Computed values

We ran TASK on r2SCAN+rVV10 geometries on a shorted capacitor of polar (Pca21) Hf0.5Zr0.5O2 (001) between W(110) electrodes (8 cation planes thick, ordered alloy, bcc W strained to fit the film, single domain, polarization counted from cubic fluorite, with Si in place of all the outermost cations at its top interface, at the top electrode) (remark: the same calculation in r2SCAN+rVV10 missed its lab check; an interface reacted; includes any change in the interface's bonding) and found that its Φn(P away from electrode) − Φn(P toward electrode) is 0.53 eV.